Q: What does DFT (PBE) give for Tl₂CdBrCl₃ (P2₁/m)?
A: The magnetic moment is 0.00 μB/atom.

Task: estimate the r2SCAN+rVV10 result for Li₂TcI₆ (C2/m).
Answer: maximum local moment m_max 2.06 Bohr magnetons, spontaneous magnetization 0.00 T, magnitude of the spin polarization at the Fermi level 0.0 % and min(E_non-FM) − E_FM -7 meV per magnetic atom

Task: estimate the r2SCAN meta-GGA result for K₂SnTe₅ (I4/mcm).
Answer: calculated minimum direct band gap 0.85 eV

Task: estimate the r2SCAN+rVV10 result for CsNaCd₂Te₃ (P222₁).
Answer: mass density 5.14 g cm⁻³, formation energy with respect to competing phases 59 meV atom⁻¹ and energy of cohesion 2.54 eV/atom

Task: estimate the r2SCAN meta-GGA result for MnNi₃CuGa (C2).
Answer: magnetic moment 0.00 μB/atom

Q: What does r2SCAN+rVV10 give for K₂PbS₃ (Cmc2₁)?
A: The magnetic moment is 0.00 μB/atom.

Q: What does DD-r2SCANH with spin-orbit coupling give for rubidium hexafluorohafnate (P-3m1)?
A: The calculated bandgap is 13.16 eV.

Task: estimate the r2SCAN meta-GGA result for LiTaPd₂ (C2/m) (spin polarisation off).
Answer: mass density 11.12 g cm⁻³, energy of cohesion 4.77 eV/atom and density of states at the Fermi level 0.431 per eV per atom

Q: What does DFT (PBE) give for LaZn₂Al₂ (I4/mmm)?
A: The bulk modulus B is 74 GPa.

Task: estimate the r2SCAN meta-GGA result for NaCu₆As₃ (Cm).
Answer: mass density 6.18 g cm⁻³, energy of cohesion 3.42 eV/atom and density of states at the Fermi level 0.297 per eV per atom

Task: estimate the r2SCAN+rVV10 result for lithium metagermanate (Cmc2₁).
Answer: bulk modulus B 79 GPa

Q: What does r2SCAN meta-GGA give for Y₂Mg₃Zn₃ (R3m)?
A: The mean atomic volume is 20.6 A^3/atom.